a-InGaZnO4, In atom (bonded to 5 O; 3.89 Å from the defect) at an O vacancy (charge +2; the missing O was bonded to 2 In and 1 Ga; nearest metals Ga at 2.1 Å, In at 2.5 Å, In at 2.5 Å, Ga at 2.6 Å and Ga at 3.3 Å) by LAK on r2SCAN geometries (remark: such values missed their lab check, which had only other elements; a learned potential made the glass) -> ¹¹⁵In NQCC (C_Q) -79 MHz